Simulation summary

LAK on r2SCAN geometries predicts that a Zn atom (bonded to 4 O; 3.27 Å from the defect) at an O vacancy with one H 4.0 Å away (charge -1; as H on metal; the missing O was bonded to 1 Ga and 2 Zn; the metals nearest to the vacant site are Zn at 1.4 Å, Zn at 1.7 Å, Ga at 2.1 Å, Ga at 3.1 Å and Zn at 3.2 Å) in amorphous Ga-Zn oxide (Ga:Zn = 1:2) (remark: such values missed their lab check; a learned potential made the glass; metals trap two of the electrons, and in HSE06 such forms are almost never as stable as charge +1) has a quadrupole coupling C_Q of ⁶⁷Zn of -14.2 MHz.
HSE06 on r2SCAN geometries predicts that a Zn atom (bonded to 4 O; 3.32 Å from the defect) at an O vacancy with one H 3.4 Å away (charge +1; as H on metal; the missing O was bonded to 2 Ga and 1 Zn; the metals nearest to the vacant site are Ga at 1.7 Å, Ga at 2.0 Å, Zn at 2.1 Å, Ga at 3.3 Å and Zn at 3.4 Å) in a-GaZnO (Ga:Zn = 2:1) (remark: such values missed their lab check; a learned potential made the glass) has a quadrupole coupling C_Q of ⁶⁷Zn of -17.4 MHz.
LAK on r2SCAN geometries predicts that a Zn atom (bonded to 4 O; 3.83 Å from the defect) at interstitial H (charge -1; as a hydroxyl; nearest metals Zn at 2.3 Å, Zn at 2.3 Å, Zn at 2.6 Å, In at 2.6 Å and In at 2.6 Å) in a-InZnO (In:Zn = 1:5) (remark: such values missed their lab check; a learned potential made the glass; metals trap two of the electrons, and in HSE06 such forms are almost never as stable as charge +1) has a quadrupole coupling C_Q of ⁶⁷Zn of -14.6 MHz.
HSE06 on r2SCAN geometries predicts that a Zn atom (bonded to 4 O; 3.87 Å from the defect) at an O vacancy (charge 0; the missing O was bonded to 1 In and 3 Zn; nearest metals In at 1.8 Å, Zn at 1.9 Å, Zn at 2.1 Å, Zn at 2.7 Å and Zn at 3.7 Å) in a-InGaZnO (In:Ga:Zn = 5:1:6) (remark: such values missed their lab check; a learned potential made the glass) has a quadrupole coupling C_Q of ⁶⁷Zn of 20.0 MHz.
LAK on r2SCAN geometries predicts that a Zn atom (bonded to 4 O; 3.44 Å from the defect) at interstitial H (charge -1; as H on metal; nearest metals Zn at 1.6 Å, Zn at 1.8 Å, Zn at 2.5 Å, In at 2.9 Å and Zn at 3.3 Å) in a-InZnO (In:Zn = 1:2) (remark: such values missed their lab check; a learned potential made the glass; usually not the lowest form at this charge) has a quadrupole coupling C_Q of ⁶⁷Zn of 20.6 MHz.
DFT (r2SCAN) gives a Zn atom (bonded to 4 O; to 5 O without the defect; 3.13 Å from the defect) at an O vacancy holding one H (charge -1; as H on metal; the missing O was bonded to 3 In and 1 Zn; nearest metals Zn at 2.1 Å, In at 2.3 Å, In at 2.5 Å, In at 2.5 Å and In at 2.8 Å) in low-density non-crystalline InGaZnO4 (mass density 5.53 g/cm³) (remark: such values missed their lab check; a learned potential made the glass; it may ionize in a larger cell; metals trap two of the electrons, and in HSE06 such forms are almost never as stable as charge +1) a quadrupole coupling C_Q of ⁶⁷Zn of -16.4 MHz and a field-gradient asymmetry η of 0.53.
HSE06 on r2SCAN geometries gives a Zn atom (bonded to 4 O; 3.76 Å from the defect) at interstitial H (charge -1; as H on metal; nearest metals Zn at 1.6 Å, Zn at 1.7 Å, Zn at 2.8 Å, Zn at 3.1 Å and Zn at 3.2 Å) in a-GaZnO (Ga:Zn = 1:5) (remark: such values missed their lab check; a learned potential made the glass; usually not the lowest form at this charge; includes a lasting rearrangement of the glass) a quadrupole coupling C_Q of ⁶⁷Zn of 45.9 MHz.
HSE06 on r2SCAN geometries predicts that a Zn atom (bonded to 4 O; 1.91 Å from the defect) at an O vacancy (charge +2; the missing O was bonded to 1 Ga and 2 Zn; nearest metals Zn at 1.9 Å, Ga at 2.4 Å, Zn at 2.4 Å, Ga at 2.7 Å and Zn at 2.8 Å) in a-GaZnO (Ga:Zn = 1:1) (remark: such values missed their lab check; a learned potential made the glass; the sign means little, as η is near 1) has a quadrupole coupling C_Q of ⁶⁷Zn of 15.9 MHz.
HSE06 on r2SCAN geometries gives a Zn atom (bonded to 4 O at 1.92 to 2.01 Å) in amorphous In-Zn oxide (In:Zn = 1:1) (defect-free, quenched sample 6) (remark: such values missed their lab check; a learned potential made the glass) a quadrupole coupling C_Q of ⁶⁷Zn of 20.7 MHz.
HSE06 on r2SCAN geometries gives a Zn atom (bonded to 4 O; 2.86 Å from the defect) at interstitial H (charge +1; as a hydroxyl; nearest metals Zn at 2.3 Å, Ga at 2.6 Å, Ga at 2.7 Å, In at 2.9 Å and Zn at 2.9 Å) in a-InGaZnO (In:Ga:Zn = 1:1:4) (remark: such values missed their lab check; a learned potential made the glass) a quadrupole coupling C_Q of ⁶⁷Zn of -17.1 MHz.
LAK on r2SCAN geometries predicts that a Zn atom (bonded to 4 O; 3.38 Å from the defect) at an O vacancy (charge +2; the missing O was bonded to 2 In and 1 Ga; nearest metals Ga at 2.0 Å, In at 2.4 Å, In at 2.4 Å, Zn at 3.1 Å and Ga at 3.3 Å) in amorphous In-Ga-Zn oxide (In:Ga:Zn = 2:1:2) (remark: such values missed their lab check; a learned potential made the glass) has a quadrupole coupling C_Q of ⁶⁷Zn of -22.7 MHz.
DFT (r2SCAN) gives a Zn atom (bonded to 4 O at 1.91 to 2.09 Å) in a-InGaZnO (In:Ga:Zn = 3:1:1) (quenched, defect-free, sample ID 8) (remark: such values missed their lab check; a learned potential made the glass) a quadrupole coupling C_Q of ⁶⁷Zn of 29.2 MHz and a field-gradient asymmetry η of 0.36.
LAK on r2SCAN geometries predicts that a Zn atom (bonded to 5 O; to 4 O without the defect; 2.42 Å from the defect) at interstitial H (charge -1; as a hydroxyl; nearest metals Zn at 2.3 Å, Zn at 2.4 Å, Ga at 2.5 Å, Ga at 2.6 Å and Zn at 2.7 Å) in a-InGaZnO (In:Ga:Zn = 2:3:1) (remark: such values missed their lab check; a learned potential made the glass; metals trap two of the electrons, and in HSE06 such forms are almost never as stable as charge +1) has a quadrupole coupling C_Q of ⁶⁷Zn of -11.7 MHz.
DFT (r2SCAN) predicts that a Zn atom (bonded to 4 O at 1.89 to 2.17 Å) in a-InZnO (In:Zn = 2:1) (quenched, defect-free, sample ID 7) (remark: such values missed their lab check; a learned potential made the glass; the sign means little, as η is near 1) has a quadrupole coupling C_Q of ⁶⁷Zn of 27.6 MHz and a field-gradient asymmetry η of 0.96.
HSE06 on r2SCAN geometries gives a Zn atom (bonded to 4 O at 1.91 to 2.04 Å) in a-InZnO (In:Zn = 1:3) (quenched, defect-free, sample ID 6) (remark: such values missed their lab check; a learned potential made the glass) a quadrupole coupling C_Q of ⁶⁷Zn of -10.5 MHz.
DFT (r2SCAN) gives a Zn atom (bonded to 4 O at 1.93 to 2.00 Å) in a-InGaZnO (In:Ga:Zn = 1:3:6) (quenched, defect-free, sample ID 8) (remark: such values missed their lab check; a learned potential made the glass) a quadrupole coupling C_Q of ⁶⁷Zn of 12.6 MHz and a field-gradient asymmetry η of 0.63.
DFT (r2SCAN) gives a Zn atom (bonded to 4 O; 3.01 Å from the defect) at two interstitial H from a split H2 (charge 0; as one H on metal and a hydroxyl; the metals nearest to either H are Zn at 1.6 Å, Zn at 1.9 Å, Ga at 2.3 Å, Zn at 2.5 Å and In at 2.7 Å) in a-InGaZnO (In:Ga:Zn = 3:1:2) (remark: such values missed their lab check; a learned potential made the glass; includes a lasting rearrangement of the glass) a quadrupole coupling C_Q of ⁶⁷Zn of -24.4 MHz and a field-gradient asymmetry η of 0.69.
HSE06 on r2SCAN geometries gives a Zn atom (bonded to 4 O; 3.17 Å from the defect) at an O vacancy (charge 0; the missing O was bonded to 1 In and 3 Zn; nearest metals In at 1.4 Å, Zn at 1.9 Å, Zn at 2.0 Å, Zn at 2.2 Å and Zn at 3.2 Å) in a-InGaZnO (In:Ga:Zn = 2:1:3) (remark: such values missed their lab check; a learned potential made the glass) a quadrupole coupling C_Q of ⁶⁷Zn of 16.6 MHz.
LAK on r2SCAN geometries predicts that a Zn atom (bonded to 4 O; 3.84 Å from the defect) at an O vacancy holding one H (charge -1; as H on metal; the missing O was bonded to 1 In, 1 Ga and 2 Zn; nearest metals In at 2.0 Å, Zn at 2.0 Å, Zn at 2.1 Å, Ga at 2.2 Å and Zn at 3.4 Å) in amorphous In-Ga-Zn oxide (In:Ga:Zn = 1:1:2) (remark: such values missed their lab check; a learned potential made the glass; metals trap two of the electrons, and in HSE06 such forms are almost never as stable as charge +1) has a quadrupole coupling C_Q of ⁶⁷Zn of 25.1 MHz.